Computed values

We ran r2SCAN on Sr2MgSn2 in C2/m, monoclinic and found that its absorption cross section per unit volume of a small sphere in water from 400 to 700 nm is 12 μm²/μm³ and its absorption cross section per unit volume of a small sphere in water from 700 to 1350 nm is 3.0 μm²/μm³.

When La6Mg23Sb in Fm-3m is calculated with r2SCAN, the absorption cross section per unit volume of a small sphere in water from 400 to 700 nm is 20 μm²/μm³ and the absorption cross section per unit volume of a small sphere in water from 700 to 1350 nm is 4.2 μm²/μm³.

We ran r2SCAN on La2AgAu4Ge3 in P-4m2, tetragonal and found that its absorption cross section per unit volume of a small sphere in water from 400 to 700 nm is 17 μm²/μm³ and its absorption cross section per unit volume of a small sphere in water from 700 to 1350 nm is 6.2 μm²/μm³.

When Mg2RhGa3 in C2/c, monoclinic is calculated with r2SCAN, the absorption cross section per unit volume of a small sphere in water from 400 to 700 nm is 11 μm²/μm³ and the absorption cross section per unit volume of a small sphere in water from 700 to 1350 nm is 3.7 μm²/μm³.

When PtAuGa4 in P4/mmm, tetragonal is calculated with r2SCAN, the absorption cross section per unit volume of a small sphere in water from 400 to 700 nm is 19 μm²/μm³ and the absorption cross section per unit volume of a small sphere in water from 700 to 1350 nm is 2.7 μm²/μm³.

When Ba2PdPt2 in Immm, orthorhombic is calculated with r2SCAN, the absorption cross section per unit volume of a small sphere in water from 400 to 700 nm is 14 μm²/μm³ and the absorption cross section per unit volume of a small sphere in water from 700 to 1350 nm is 5.6 μm²/μm³.

When Ca3Au8Bi in R3m, rhombohedral is calculated with r2SCAN, the absorption cross section per unit volume of a small sphere in water from 400 to 700 nm is 20 μm²/μm³ and the absorption cross section per unit volume of a small sphere in water from 700 to 1350 nm is 4.1 μm²/μm³.

We ran r2SCAN on PtGa5 in I4/mcm, tetragonal and found that its absorption cross section per unit volume of a small sphere in water from 400 to 700 nm is 7.0 μm²/μm³ and its absorption cross section per unit volume of a small sphere in water from 700 to 1350 nm is 2.3 μm²/μm³.

When CuZn5 in Pmma, orthorhombic is calculated with r2SCAN, the absorption cross section per unit volume of a small sphere in water from 400 to 700 nm is 7.1 μm²/μm³ and the absorption cross section per unit volume of a small sphere in water from 700 to 1350 nm is 4.7 μm²/μm³.

When NbPtGa2 in P4/mmm, tetragonal is calculated with r2SCAN, the absorption cross section per unit volume of a small sphere in water from 400 to 700 nm is 13 μm²/μm³ and the absorption cross section per unit volume of a small sphere in water from 700 to 1350 nm is 5.2 μm²/μm³.

When Pd5InTe in P4/mmm, tetragonal is calculated with r2SCAN, the absorption cross section per unit volume of a small sphere in water from 400 to 700 nm is 19 μm²/μm³ and the absorption cross section per unit volume of a small sphere in water from 700 to 1350 nm is 3.6 μm²/μm³.

When CsCl-type yttrium antimonide in Pm-3m, cubic is calculated with r²SCAN+rVV10, the absorption cross section per unit volume of a small sphere in water from 400 to 700 nm is 11 μm²/μm³ and the absorption cross section per unit volume of a small sphere in water from 700 to 1350 nm is 13 μm²/μm³.

We ran r2SCAN on Sr2MgNi4Ge3 in P-4m2, tetragonal and found that its absorption cross section per unit volume of a small sphere in water from 400 to 700 nm is 28 μm²/μm³ and its absorption cross section per unit volume of a small sphere in water from 700 to 1350 nm is 6.4 μm²/μm³.

We ran r²SCAN+rVV10 on Tl5Mg3Br12 in P-62m, hexagonal and found that its absorption cross section per unit volume of a small sphere in water from 400 to 700 nm is 1.1 μm²/μm³ and its absorption cross section per unit volume of a small sphere in water from 700 to 1350 nm is 4.1 μm²/μm³.

When ScHfZnAl in P4mm is calculated with r2SCAN, the absorption cross section per unit volume of a small sphere in water from 400 to 700 nm is 13 μm²/μm³ and the absorption cross section per unit volume of a small sphere in water from 700 to 1350 nm is 3.7 μm²/μm³.

When ScCo2IrB in P4/mmm, tetragonal is calculated with r2SCAN, the absorption cross section per unit volume of a small sphere in water from 400 to 700 nm is 12 μm²/μm³ and the absorption cross section per unit volume of a small sphere in water from 700 to 1350 nm is 4.3 μm²/μm³.

When Dy2NiAs2 in P63/mmc is calculated with r2SCAN, the absorption cross section per unit volume of a small sphere in water from 400 to 700 nm is 14 μm²/μm³ and the absorption cross section per unit volume of a small sphere in water from 700 to 1350 nm is 5.4 μm²/μm³.

We ran r2SCAN on Co2ZnSi in Fm-3m, cubic and found that its absorption cross section per unit volume of a small sphere in water from 400 to 700 nm is 20 μm²/μm³ and its absorption cross section per unit volume of a small sphere in water from 700 to 1350 nm is 6.6 μm²/μm³.

When La2PdZn in P2_1/m, monoclinic is calculated with r2SCAN, the absorption cross section per unit volume of a small sphere in water from 400 to 700 nm is 26 μm²/μm³ and the absorption cross section per unit volume of a small sphere in water from 700 to 1350 nm is 5.1 μm²/μm³.

We ran r2SCAN on CaY5Zn6 in Cmmm, orthorhombic and found that its absorption cross section per unit volume of a small sphere in water from 400 to 700 nm is 17 μm²/μm³ and its absorption cross section per unit volume of a small sphere in water from 700 to 1350 nm is 8.3 μm²/μm³.

We ran r2SCAN on Ta3Nb4Sn in P4/mmm, tetragonal and found that its absorption cross section per unit volume of a small sphere in water from 400 to 700 nm is 14 μm²/μm³ and its absorption cross section per unit volume of a small sphere in water from 700 to 1350 nm is 4.0 μm²/μm³.

We ran r2SCAN on NbNi9Ga2 in P4/mmm, tetragonal and found that its absorption cross section per unit volume of a small sphere in water from 400 to 700 nm is 13 μm²/μm³ and its absorption cross section per unit volume of a small sphere in water from 700 to 1350 nm is 2.3 μm²/μm³.

When Zr4C2PS in P-6m2 is calculated with r2SCAN, the absorption cross section per unit volume of a small sphere in water from 400 to 700 nm is 16 μm²/μm³ and the absorption cross section per unit volume of a small sphere in water from 700 to 1350 nm is 5.8 μm²/μm³.

We ran r2SCAN on Ba3Zn2Ga9 in Immm, orthorhombic and found that its absorption cross section per unit volume of a small sphere in water from 400 to 700 nm is 13 μm²/μm³ and its absorption cross section per unit volume of a small sphere in water from 700 to 1350 nm is 4.3 μm²/μm³.

We ran r2SCAN on Hf2NbAg in P4/mmm, tetragonal and found that its absorption cross section per unit volume of a small sphere in water from 400 to 700 nm is 17 μm²/μm³ and its absorption cross section per unit volume of a small sphere in water from 700 to 1350 nm is 5.2 μm²/μm³.

We ran r2SCAN on CaAu2Sb in Fm-3m, cubic and found that its absorption cross section per unit volume of a small sphere in water from 400 to 700 nm is 21 μm²/μm³ and its absorption cross section per unit volume of a small sphere in water from 700 to 1350 nm is 3.9 μm²/μm³.

We ran r2SCAN on LaGa2Al in Cmcm and found that its absorption cross section per unit volume of a small sphere in water from 400 to 700 nm is 13 μm²/μm³ and its absorption cross section per unit volume of a small sphere in water from 700 to 1350 nm is 3.2 μm²/μm³.

We ran r2SCAN on Zr3Cu2Zn in Fd-3m and found that its absorption cross section per unit volume of a small sphere in water from 400 to 700 nm is 17 μm²/μm³ and its absorption cross section per unit volume of a small sphere in water from 700 to 1350 nm is 4.1 μm²/μm³.

We ran r2SCAN on Hf2AsP in P6_3/mmc, hexagonal and found that its absorption cross section per unit volume of a small sphere in water from 400 to 700 nm is 16 μm²/μm³ and its absorption cross section per unit volume of a small sphere in water from 700 to 1350 nm is 5.2 μm²/μm³.

We ran r2SCAN on YFe2Si2B in P4/mmm, tetragonal and found that its absorption cross section per unit volume of a small sphere in water from 400 to 700 nm is 14 μm²/μm³ and its absorption cross section per unit volume of a small sphere in water from 700 to 1350 nm is 5.7 μm²/μm³.

We ran r2SCAN on Zr2Cu2SnSiAs2 in P-4m2, tetragonal and found that its absorption cross section per unit volume of a small sphere in water from 400 to 700 nm is 12 μm²/μm³ and its absorption cross section per unit volume of a small sphere in water from 700 to 1350 nm is 4.5 μm²/μm³.

We ran r2SCAN on ScTi5C6 in C2/m, monoclinic and found that its absorption cross section per unit volume of a small sphere in water from 400 to 700 nm is 17 μm²/μm³ and its absorption cross section per unit volume of a small sphere in water from 700 to 1350 nm is 6.9 μm²/μm³.